compound & system & theory & remark & initial-state O 1s core-level shift (CLS) from the mean O binding energy in the defect-free film [eV] & initial-state contribution to the O 1s binding energy shift, referenced to the same atom with no defect present [eV] \\
\hline
amorphous multicomponent oxide with In, Ga and Zn cations in a mole ratio of 1:3:2 & O atom (bonded to 2 Ga and 1 Zn; 2.76 Å from the defect) at an O vacancy (charge +2; the missing O was bonded to 1 In and 2 Ga; nearest metals Ga at 2.3 Å, In at 2.3 Å, Ga at 2.8 Å, Ga at 3.2 Å and Ga at 3.2 Å) & r²SCAN & not checked against measurements; a learned potential made the glass; without the cell's charged background, about 0.2 eV higher per unit of positive charge; with the core hole its sign may differ & -0.09 & 0.19 \\